Calculated properties

compound  space group  system  functional  remark  calculated minimum direct band gap [eV]
orthorhombic FrNa2P  Pmmn  -  PBEsol  doubtful: the gap is so narrow that the bands may be crossed or inverted  0.153
tetragonal Rb2PdBr4Cl2 (101)  I4/mmm  11.8 Å film  sX-LDA  -  1.514